Simulation summary

At the r²SCAN molecular dynamics level, the recoil ejection of SiCl from the surface of (2×1)-reconstructed Si(100) surface with each dimer bearing one H and one OH, the latter always on the same side of the row, and then 3.4 × 10¹⁴ cm⁻² of Cl put in place of OH (10.19 eV center-of-mass recoil of SiCl along the outward normal, with its Si atom 1.95 Å below the highest atom and 3 Si-Si bonds to the substrate, cell area 1.18 nm², T = 0 K, one trajectory) shows a restoring force on SiCl at 109.17 fs of 0.64 eV/Å and a restoring force on SiCl at 139.97 fs of 0.29 eV/Å.